Computed values

crystal  case  functional  remark  r(B_attacked–N_leaving) [Å]  distance from the molecule-derived N to the attacked B site [Å]  d(N_molecule–H_transferred) [Å]  leaving N–transferred H separation [Å]
amorphous SiBCN with 8% H (modelled as Si28B24N54C8H10)  reaction B-N + NH3 → B-NH2 + H-N of one molecule with one B-N bond, at one 1.48 Å bond picked for a low transition state, with the attacked B bonded to 2 N and 1 C, and the leaving N to 2 B and 1 Si at angles of 102° and 112° to the bond, in the product  r²SCAN+rVV10  the glass is a bond-switching model; other bonds change too; the molecule falls apart with next to no barrier  2.80  1.42  2.28  1.03